DFT results

monoclinic ordered Hg0.5Cd0.5O [No. 12], point defect V_O× by r²SCAN -> change in total cell magnetization due to one vacancy 0.00 Bohr magnetons
Au2GeSe2S [Cmc21] by r²SCAN+rVV10 -> formation enthalpy -0.03 eV/atom